## beta-MoTe₂, scheme: MBD-FI, parts: layers
HSE06+MBD-FI (on r2SCAN+D4's structures) results
interlayer binding energy (HSE06+MBD-FI): 20.6 meV/Å²

## GeS₂ (P-3c1), scheme: MBD-FI, parts: layers
HSE06+MBD-FI results
interlayer binding energy (HSE06+MBD-FI): 9.3 meV/Å²

## Cu3Si4O10(OH)2 (P-1), scheme: MBD-FI, parts: layers
HSE06+MBD-FI (on r2SCAN+U+rVV10's structures) results
interlayer binding energy (HSE06+MBD-FI): 9.8 meV/Å²

## In₁₀Ga₄Se₂₁ (P31c), scheme: MBD-FI, parts: layers
HSE06+MBD-FI (on r2SCAN+rVV10's structures) results
interlayer binding energy (HSE06+MBD-FI): 11.8 meV/Å²